According to PET-OMat-S+D3(BJ) (machine-learned potential), AsSb3Se2Te4 in Pm, No. 6 has a cell volume per atom of 28.8 A^3/atom.